optB88-vdW predicts that Zr_Y (13-fold site) in MgY₂ (P4/mmm, no. 123) (sublattice concentration 1/16) (remark: doubtful: it includes the strain energy of another functional's geometry) has a substitution energy of 0.45 eV.
HSE06 hybrid DFT predicts that Li substituting for Ag in Ba2AgZn3 (Fmmm) (1 in 4) (remark: doubtful: it includes the strain energy of another functional's geometry) has a substitution energy of 0.52 eV.